{"compound": "(001)-oriented GaRh2Nb2Sb surface", "space_group": "I-42d", "system": "terminated by 2 Rh over Nb2GaSb, from the bulk band edges", "method": "DFT-HSE06", "electron affinity [eV]": 3.83}